A neutral As atom on N's site in bare InN(0001)-2×2 surface with In adatoms (surface cell area 1.30 nm²) was studied in RPBE//r²SCAN+rVV10 (remark: r2SCAN+rVV10 missed its lab check; includes a rearrangement of the surface; its electronic state is in doubt), where its energy of the atom in the fourth layer relative to the sixth layer equals -0.31 eV.